Task: estimate the r2SCAN meta-GGA result for B32 In15 Ir32 Sc1 in C2/m.
Answer: density 13.62 g/cm³, energy above competing phases 32 meV/atom, cohesive energy 6.06 eV/atom and states at Fermi level 0.30 per eV per atom

Task: estimate the DFT (PBEsol) result for Y3Pt in Pnma.
Answer: density 7.21 g/cm³, energy above competing phases -5 meV/atom and states at Fermi level 1.09 per eV per atom

Task: estimate the DFT (PBEsol) result for Ni2 Si1 Y1 in Pnma.
Answer: density 6.59 g/cm³, energy above competing phases -3 meV/atom and states at Fermi level 0.47 per eV per atom

Task: estimate the r2SCAN meta-GGA result for Cd2 Mg2 Se1 Te3 in C2.
Answer: density 4.68 g/cm³, energy above competing phases 38 meV/atom and cohesive energy 2.74 eV/atom

Q: What does r2SCAN meta-GGA give for Mn1 Ta1 in Pm-3m?
A: The density is 13.87 g/cm³, the energy above competing phases is -50 meV/atom, the cohesive energy is 5.72 eV/atom and the states at Fermi level is 0.22 per eV per atom.

Q: What does r2SCAN meta-GGA give for Al7 O72 Sc1 V24 in P-1?
A: The density is 2.83 g/cm³, the energy above competing phases is 6 meV/atom and the cohesive energy is 5.99 eV/atom.

Task: estimate the r2SCAN+U result for Mn1 O6 Sb1 Sr2 in I4/m.
Answer: density 5.95 g/cm³ and energy above competing phases -23 meV/atom

Task: estimate the r2SCAN+U result for Hf1 Mo7 Nb8 O32 in Fmm2.
Answer: density 6.06 g/cm³, energy above competing phases 13 meV/atom and states at Fermi level 0.12 per eV per atom

Task: estimate the r2SCAN+rVV10 result for Ga1 S3 Sc4 in I4/mmm.
Answer: density 3.91 g/cm³, energy above competing phases 25 meV/atom, cohesive energy 5.42 eV/atom and states at Fermi level 0.24 per eV per atom

Q: What does r2SCAN+rVV10 give for Co2AuTe4 in C2/m?
A: The density is 8.82 g/cm³, the energy above competing phases is 127 meV/atom, the cohesive energy is 3.44 eV/atom and the states at Fermi level is 0.32 per eV per atom.

Q: What does r2SCAN meta-GGA give for Sb4 V5 in I4/m?
A: The density is 6.68 g/cm³, the energy above competing phases is 65 meV/atom, the cohesive energy is 3.94 eV/atom and the states at Fermi level is 0.31 per eV per atom.

Task: estimate the r2SCAN meta-GGA result for Sr3Ga3Ge2TaO14 in P321.
Answer: density 5.43 g/cm³, energy above competing phases -18 meV/atom and cohesive energy 5.62 eV/atom

Task: estimate the r2SCAN meta-GGA result for Ni9 Ti2 Zr1 in R-3m.
Answer: density 8.34 g/cm³, energy above competing phases 21 meV/atom, cohesive energy 5.18 eV/atom and states at Fermi level 0.23 per eV per atom

Q: What does r2SCAN+rVV10 give for F12 H12 Hf1 Ir1 O4 in P-1?
A: The density is 3.84 g/cm³, the energy above competing phases is 53 meV/atom and the cohesive energy is 4.01 eV/atom.

When AgInSe2 (I-42d) is measured, the density is 5.81 g/cm³ (chalcopyrite, X-ray) and the cohesive energy is 3.122 eV per atom (mass spectrometry).
Task: estimate the r2SCAN meta-GGA result for chalcopyrite AgInSe2 in I-42d.
Answer: density 5.63 g/cm³, energy above competing phases -34 meV/atom and cohesive energy 3.12 eV/atom

Q: What does r2SCAN meta-GGA give for O48 Pb15 W1 Zr16 in P1?
A: The density is 7.88 g/cm³, the cohesive energy is 6.13 eV/atom and the states at Fermi level is 0.00 per eV per atom.

Task: estimate the revTPSS result for Al1 Ba4 Si3 in Pmm2.
Answer: density 4.21 g/cm³ and states at Fermi level 0.57 per eV per atom

Q: What does r2SCAN meta-GGA give for Co2AlSi in Fm-3m?
A: The density is 6.65 g/cm³, the energy above competing phases is -3 meV/atom, the cohesive energy is 4.95 eV/atom and the states at Fermi level is 0.25 per eV per atom.

Q: What does HSE06 hybrid DFT give for orthorhombic YVO3?
A: The density is 5.57 g/cm³ and the energy above competing phases is -30 meV/atom.

Task: estimate the r2SCAN meta-GGA result for Ba1 La1 O1 in P4/nmm.
Answer: density 4.13 g/cm³, cohesive energy 4.96 eV/atom and states at Fermi level 0.64 per eV per atom

Task: estimate the r2SCAN+rVV10 result for Ag1 Sn3 Te4 in R-3m.
Answer: density 6.89 g/cm³, energy above competing phases 16 meV/atom, cohesive energy 3.18 eV/atom and states at Fermi level 0.48 per eV per atom

In the lab, Ca1 S4 Y2 (Pnma) shows a density of 3.48 g/cm³ (Yb3S4 type, low-temperature modification, X-ray).
Task: estimate the r2SCAN meta-GGA result for Ca1 S4 Y2 in Pnma.
Answer: density 3.46 g/cm³, energy above competing phases 22 meV/atom and cohesive energy 5.57 eV/atom

Q: What does r2SCAN meta-GGA give for Al1 Ni1 Ta4 in P4/nbm?
A: The density is 13.76 g/cm³, the energy above competing phases is 57 meV/atom, the cohesive energy is 6.90 eV/atom and the states at Fermi level is 0.66 per eV per atom.

When Zr2Si (I4/mcm) is measured, the density is 6 g/cm³ (C16).
Task: estimate the r2SCAN+rVV10 result for Zr2Si in I4/mcm.
Answer: density 6.05 g/cm³, cohesive energy 6.44 eV/atom and states at Fermi level 0.432 per eV per atom

Experiment gives In1 Sb1 Se3 (α, orthorhombic) a density of 6.07 g/cm³.
Q: What does r2SCAN+rVV10 give for In1 Sb1 Se3 in Cmc21?
A: The density is 5.42 g/cm³, the energy above competing phases is 45 meV/atom and the cohesive energy is 3.16 eV/atom.

Q: What does r2SCAN meta-GGA give for As1 In1 Se1 in Pnma?
A: The density is 5.26 g/cm³, the energy above competing phases is 43 meV/atom and the cohesive energy is 3.02 eV/atom.

Q: What does r2SCAN meta-GGA give for Co4 Ta1 Ti5 in P4/mmm?
A: The density is 7.68 g/cm³, the energy above competing phases is 17 meV/atom, the cohesive energy is 5.34 eV/atom and the states at Fermi level is 0.68 per eV per atom.

Q: What does r2SCAN meta-GGA give for Ag12 Ba1 in I4/mmm?
A: The density is 9.22 g/cm³, the energy above competing phases is 19 meV/atom, the cohesive energy is 2.86 eV/atom and the states at Fermi level is 0.27 per eV per atom.

Q: What does r2SCAN+rVV10 give for Ruddlesden-Popper Sr2HfO4?
A: The density is 6.57 g/cm³, the energy above competing phases is 29 meV/atom and the cohesive energy is 6.63 eV/atom.

Q: What does r2SCAN+rVV10 give for Ga2 Se2 Te1 in I41md?
A: The density is 4.99 g/cm³, the energy above competing phases is -10 meV/atom and the cohesive energy is 3.39 eV/atom.

Task: estimate the r2SCAN meta-GGA result for SrV2O6 in Pnma.
Answer: density 4.22 g/cm³, energy above competing phases -5 meV/atom and cohesive energy 5.95 eV/atom

Task: estimate the r2SCAN meta-GGA result for Ag2 Cr1 O2 in P-3m1.
Answer: density 7.64 g/cm³, energy above competing phases 8 meV/atom, cohesive energy 4.31 eV/atom and states at Fermi level 0.34 per eV per atom